Simulation summary

| compound | system | theory | remark | thermodynamically stable charge state with E_F at the valence band maximum of amorphous Si₃N₄ [e] | stable charge state with the Fermi level at the conduction band minimum of a-Si₃N₄ [e] |
|---|---|---|---|---|---|
| near-interfacial O_i defect in a SiO₂/Si₃N₄ stack | depth of 5.5 Å in amorphous SiO₂ from interface 1, 2 Si neighbor(s) in charge state 0, 2 Si neighbor(s) in charge state -2 | r2SCAN | one site in one model; shallow levels aren't counted; the defect moves or rebonds away from this site; its depth differs with its charge | 0.00 | -2 |